| Crystal | Symmetry | System | Theory | Hydrolysis reaction energy ΔE for SiH4 generation [eV per H₂O] |
|---|---|---|---|---|
| Hf3Cu4Si2 | #189 | anion: Si | r2SCAN | -1.92 |
| Hf2CoSi2 | #12 | anion: Si | r2SCAN | -2.01 |